- distorted, bare (100) slab of cubic TaN, surface Ta atom (bonded to 5 N, and to Cl and Mo of the adsorbate; 0.4 Å below the adsorbate-free surface's top heavy atom; one of 2 alike) beside intact adsorbed MoCl5, surface coverage 0.65 nm⁻²: r²SCAN+rVV10 (remark: the thin slab distorts; the surface is metastable, as it has a lower form; may be in another magnetic state) length of the shortest tantalum–nitrogen bond 2.22 Å, longest Ta–N bond 2.34 Å, d(Ta–Cl_ads) 2.41 Å, d(Ta–Mo_ads) 2.76 Å